{"compound": "low-density a-InGaZnO4 model with ρ = 5.24 g·cm⁻³", "system": "10 O atoms (those within 4 Å of the defect) at an O vacancy (charge +2; the missing O was bonded to 2 Ga and 1 Zn; nearest metals Ga at 2.2 Å, Zn at 2.3 Å, Ga at 2.6 Å, Zn at 3.0 Å and Ga at 3.3 Å)", "method": "r2SCAN meta-GGA", "remark": "not checked against measurements; a learned potential made the glass; the structure isn't a minimum in HSE06; includes a lasting rearrangement of the glass; without the cell's charged background, about 0.2 eV higher per unit of positive charge", "mean initial-state O 1s binding-energy shift (relative to the same atoms without the defect) [eV]": -0.30}